Computed values

According to PBEsol on HSE06 geometries, Fe at the Ga position complexed with In at the Ga position (Fe_Ga–In_Ga) in wurtzite GaN (charge +1, spin 2, about Cs symmetry, nucleus: Ga with 4 N at 1.93 to 1.99 Å, 3.24 Å from the atom with the most spin, mean of 2 alike) has a quadrupole coupling eQVzz/h of ⁶⁹Ga of 11.9 MHz and a net spin on the atom (in its Voronoi cell) of 0.011 electrons.